DFT results

[r²SCAN] orthorhombic In2BiPO8 [Immm] (remark: doubtful: the cell and its end members may not have kept one structure): energy relative to the composition-weighted average of InBiO4 and InPO4 in their Cmmm forms = 37.83 meV atom⁻¹